Calculated properties

Task: estimate the rVV10 result for C6H6N2O4Se (space group Cc, #9).
Answer: bulk modulus K 18 GPa

Q: What does MACE-MPA-0 (machine-learned potential) give for ZnIrCa2O6 (space group R3, #146)?
A: The bulk modulus K is 103 GPa.

Q: What does HSE06 give for Bi2ThLi2 (space group P-3m1, #164)?
A: The bulk modulus K is 40 GPa.

Task: estimate the PBEsol result for LiTi (space group P4/nmm, #129).
Answer: bulk modulus K 35 GPa

Q: What does r2SCAN give for GdCaPTe (space group R3m, #160)?
A: The bulk modulus K is 58 GPa.

Task: estimate the PET-OMAD-S (machine-learned potential) result for Sc8B2N2Se3S (space group C2/m, #12).
Answer: bulk modulus K 113 GPa

Q: What does r2SCAN give for BeHg3Te4 (space group R3m, #160)?
A: The bulk modulus K is 43 GPa.

Q: What does PET-OMat-S (machine-learned potential) give for In2Pd4Ti3ZrSb2 (space group C2, #5)?
A: The bulk modulus K is 115 GPa.